PBEsol gives Ti₂C [Fd-3m, no. 227] a density of states within about 0.4 eV of the Fermi energy of 0.521 states/eV per atom.
PBEsol gives pyrite-type PdAs₂ a density of states within about 0.4 eV of the Fermi energy of 0.230 states/eV per atom.
PBE gives Ge₃Si₂C [Cm, no. 8] a density of states within about 0.4 eV of the Fermi energy of 0.095 states/eV per atom.
rVV10 predicts that lanthanum-site barium (Ba_{La}) (next to 16 Al) in Al₇CuLa₂ [P4mm, no. 99] (25% Ba-doped) has a density of states within about 0.4 eV of the Fermi energy of 0.334 states/eV per atom.
r²SCAN+rVV10 gives ZrZn₄Sb₂As₂ [P4/mmm, no. 123] a density of states within about 0.4 eV of the Fermi energy of 0.255 states/eV per atom.
PBE+D3 predicts that Si₄CGe₃ [Amm2, no. 38] has a density of states within about 0.4 eV of the Fermi energy of 0.144 states/eV per atom.
PBE gives a neutral Si-on-Ti antisite in HfTiSi4 [Amm2] (30-atom cell) a density of states within about 0.4 eV of the Fermi energy of 0.268 states/eV per atom.
PBEsol gives MoW₂Si₆ [C2/m, no. 12] a density of states within about 0.4 eV of the Fermi energy of 0.134 states/eV per atom.
PBE gives B9GeAl2Sb12 [Cm] (far pair) a density of states within about 0.4 eV of the Fermi energy of 0.169 states/eV per atom.
RPBE gives S substituting for C in TiTaCN [R3m] (1 in 7) a density of states within about 0.4 eV of the Fermi energy of 0.392 states/eV per atom.
PBE predicts that δ-Al₃Pd₂ [P-3m1, no. 164] has a density of states within about 0.4 eV of the Fermi energy of 0.246 states/eV per atom.
PBE gives TiFeH2 [Cmmm] (remark: doubtful) a density of states within about 0.4 eV of the Fermi energy of 0.664 states/eV per atom.
LDA gives ZrW₂TaSe₈ [Pmm2, no. 25] a density of states within about 0.4 eV of the Fermi energy of 0.498 states/eV per atom.
PW91 predicts that ZrCuSiAs [P4/nmm] (under +2% of biaxial strain in the (001) plane (on the ordered crystal's own axes)) has a density of states within about 0.4 eV of the Fermi energy of 0.205 states/eV per atom.
PBE gives P substituting for S in Hf2S [P63/mmc] (1 in 8) a density of states within about 0.4 eV of the Fermi energy of 0.374 states/eV per atom.
PBE gives ruthenium-site iron (Fe_{Ru}) in ZnRu₂Si [P4/mmm, no. 123] (12.5% Fe-doped) a density of states within about 0.4 eV of the Fermi energy of 0.703 states/eV per atom, a spin polarisation near the Fermi level of -20.92 %, a net μ_spin per cell of 2.853 μ_B and a maximum site-projected spin moment of 2.134 μ_B.
PBEsol gives O substituting for C in MgZrInC [P-6m2] (1 in 8) a density of states within about 0.4 eV of the Fermi energy of 0.297 states/eV per atom.
PBE gives cobalt-site manganese (Mn_{Co}) (6-fold site) in linnaeite (Co₃S₄) (16.7% Mn-doped) (remark: doubtful) a density of states within about 0.4 eV of the Fermi energy of 0.657 states/eV per atom, a spin polarisation near the Fermi level of 2.58 %, a net μ_spin per cell of 1.955 μ_B and a maximum site-projected spin moment of 2.704 μ_B.
r²SCAN+D3(BJ) predicts that sulfur-site phosphorus (P_{S}) (next to 2 Sn and 1 Ta) in SnTaS₂Se₂ [Pm, no. 6] (1 out of 8) has a density of states within about 0.4 eV of the Fermi energy of 0.268 states/eV per atom.
revPBE gives Cr substituting for Fe in MnFeNi [P3m1] (25% Cr) a density of states within about 0.4 eV of the Fermi energy of 1.298 states/eV per atom.
r²SCAN gives CaLaCu4Ge4 [C2/m] a density of states within about 0.4 eV of the Fermi energy of 0.315 states/eV per atom.
PBEsol predicts that TiNbHfGeO₈ [P222, no. 16] (remark: doubtful) has a density of states within about 0.4 eV of the Fermi energy of 0.231 states/eV per atom and a spin polarisation near the Fermi level of 90.37 %.
r²SCAN predicts that AuPt [P-6m2, no. 187] has a density of states within about 0.4 eV of the Fermi energy of 0.516 states/eV per atom.
r²SCAN gives a neutral molybdenum antisite on the tellurium site (Mo_{Te}) (next to 3 Re) in Re₃MoS₄Te₄ [R3m, no. 160] (48 atoms per supercell) a density of states within about 0.4 eV of the Fermi energy of 0.262 states/eV per atom.
r²SCAN predicts that MoHfSi₂C₄ [P3m1, no. 156] has a density of states within about 0.4 eV of the Fermi energy of 0.243 states/eV per atom.
LDA gives a neutral selenium antisite on the sulfur site (Se_{S}) in MoTaS₂Se₂ [P-6m2, no. 187] (24 atoms per supercell) (remark: doubtful) a density of states within about 0.4 eV of the Fermi energy of 0.368 states/eV per atom.
PBEsol predicts that Cd₃Nb₂P₄ [P-43m, no. 215] has a density of states within about 0.4 eV of the Fermi energy of 0.562 states/eV per atom.
r²SCAN gives nitrogen-site sulfur (S_{N}) (next to 1 Nb and 5 Ti) in NbTi₃ZrN₅ [I4mm, no. 107] (10% S-doped) a density of states within about 0.4 eV of the Fermi energy of 0.414 states/eV per atom.
PBEsol gives tantalum-site hafnium (Hf_{Ta}) (6-fold site) in VTa₂N₃ [P-6, no. 174] (8.33% Hf-doped) a density of states within about 0.4 eV of the Fermi energy of 0.184 states/eV per atom.
optB86b-vdW gives a neutral interstitial oxygen atom (Oᵢ) in Mo₃TaS₈ [Pmm2, no. 25] (24 atoms per supercell) a density of states within about 0.4 eV of the Fermi energy of 0.219 states/eV per atom.
r²SCAN+rVV10 predicts that WNbSe₄ [C2/m, no. 12] (remark: doubtful) has a density of states within about 0.4 eV of the Fermi energy of 0.428 states/eV per atom.
GFN1-xTB (tight binding) gives 1T-NbS₂ (+1% biaxial strain in the (0001) plane) (remark: doubtful: it relaxed to a cell whose proportions differ from the given one's by over 8%) a density of states within about 0.4 eV of the Fermi energy of 1.085 states/eV per atom.